First-principles data

compound; symmetry; case; method; remark; result
monoclinic B4SbAsP2; No. 6; shear strain of +1.5% between the [010] and [001] directions; r²SCAN; -; electron effective mass 0.31 electron masses
tetragonal Pt9MnTa2; No. 123; -; GGA-PBEsol; -; "elastic constant C13 206.6 GPa; elastic constant C33 377.6 GPa; elastic constant C44 143.4 GPa; largest spin moment on one atom 4.135 μB; Poisson's ratio (Hill average) 0.306; longitudinal speed of sound in a polycrystal 4.640 km/s"
La4TiZrO10; Amm2; -; r²SCAN; -; theoretical smallest direct gap 3.639 eV
rhombohedral ReSrF6; No. 148; -; GGA-PBEsol; -; magnetic moment 0.4 μB per atom
rhombohedral Ga4In3PAs6; No. 160; -; GGA-PBEsol; -; volume 25 Å³ per atom
Na2LiRhH6; P-3m1; -; GGA-PBEsol; -; electron effective mass 0.56 electron masses
V2Ni7; C2/m; -; r²SCAN; -; "density 8.535 g/cm³; mean distance to the nearest neighbour 2.301 Å; lattice constant a 4.368 Å; lattice constant b 8.024 Å; lattice constant c 6.096 Å; β of the conventional cell 111.0 °"
trigonal ZrV4S10; No. 164; -3% (0001) biaxial strain, out-of-plane dimension fixed; DFT-LDA; -; magnetic moment 0.0 μB per atom
CoSc2O; R-3m; -; r²SCAN+rVV10; -; "density of states within about 0.2 eV of the Fermi level 0.691 states/eV per atom; mean Fermi velocity 2.997 10⁵ m/s"
rhombohedral GaPdNb6; No. 148; -; r²SCAN; -; theoretical band gap 0.0 eV
tetragonal PdNiCo2; No. 129; -; HSE; -; magnetic moment 1.2 μB per atom
NiCu4S5; I-4; -; r²SCAN; doubtful; mean distance from the Ni site to its 4 nearest neighbours 2.152 Å